Crystal; Space group; Case; Theory; Electron affinity [eV]
HgPtCl6 (mercury platinum chloride); C2/m, #12; sheet, 3-layer stack; SCAN+rVV10; 5.41
Rb2CdFCl3(010) surface; Immm, #71; thickness t = 12.9 Å; r²SCAN+D3(BJ)-ATM; 2.43